1. YTe2S [Cmcm]: r2SCAN+rVV10 net spin moment 0.00 μ_B/atom
2. Ge2TeO6 [P-31m]: r²SCAN net spin moment 0.00 μ_B/atom
3. Sn3P4O12F6 [P-1]: r2SCAN+rVV10 net spin moment 0.00 μ_B/atom
4. Sn3Te2Br2 [R-3m]: r2SCAN+rVV10 net spin moment 0.00 μ_B/atom
5. Cs4(N3)3Br [Im-3]: r²SCAN net spin moment 0.00 μ_B/atom
6. (H3O)PbI3 [Ama2]: r²SCAN net spin moment 0.00 μ_B/atom
7. K2TcCl6 [Fm-3m]: r2SCAN+rVV10 net spin moment 0.00 μ_B/atom
8. half-Heusler LaPtBi: r²SCAN net spin moment 0.00 μ_B/atom
9. LiNi3O4 [I4/mmm]: r²SCAN net spin moment 0.00 μ_B/atom
10. PbBi2HgTe4 [R-3m]: r2SCAN+rVV10 net spin moment 0.00 μ_B/atom
11. Na2Li4Br3Cl3 [Cm]: GGA-PBEsol net spin moment 0.00 μ_B/atom
12. ThPtSb [F-43m]: r²SCAN net spin moment 0.00 μ_B/atom